DFT results

## TaWRh6 (P4/mmm)
PET-OMat-S (machine-learned potential) results
G_VRH: 148.1 GPa
Young's modulus E in the Hill approximation: 373.8 GPa
stiffness matrix element C11: 401.2 GPa
stiffness matrix element C12: 191.1 GPa
stiffness matrix element C13: 191.0 GPa
stiffness matrix element C33: 401.8 GPa

## HfSnGe2O8 (I-4m2)
MACE-MPA-0 (machine-learned potential) results
B0: 191 GPa

## ordered Zn0.5Hg0.5Te (R3m), +1% biaxial strain in the (0001) plane
DFT (PBE) results
volume per atom: 33.3 Å³/atom

## TaNbO5 (I4mm)
rSCAN results
calculated min. direct gap: 1.731 eV

## Na2CO3 (P63/mmc), +1.5% biaxial strain in the (0001) plane
DFT (PBE) results
remark: doubtful
mh* (harmonic average over directions): 2.241 m0

## VWSe2Te2 (P3m1)
DFT (PBE) results
net magnetic moment μ: 0.15 μ_B/atom

## Mg2GaVP4 (I-4), +1% biaxial strain in the (100) plane
DFT (r2SCAN) results
calculated min. direct gap: 0.673 eV

## HfO2 (Pca21)
DFT (PBEsol) results
unit-cell parameter a: 5.205 Å
lattice parameter b: 4.998 Å
cell length c: 5.021 Å
volumetric mass density: 10.70 g cm⁻³
average nearest-neighbor distance ⟨dNN⟩: 2.054 Å
experiment: HfO2 (phase not stated): density = 10.2 g/cm³